Computed values

crystal, system, method, remark, ¹¹⁵In quadrupolar coupling constant C_Q [MHz], quadrupole asymmetry parameter η
amorphous In2O3 (a-In2O3), "In atom (bonded to 5 O; 2.95 Å from the defect) at an O vacancy holding one H (charge +1; as H on metal; the missing O was bonded to 4 In; nearest metals In at 2.0 Å, In at 2.1 Å, In at 2.2 Å, In at 2.9 Å and In at 3.5 Å)", r2SCAN, "such values missed their lab check, which had only other elements; a learned potential made the glass", -362, 0.41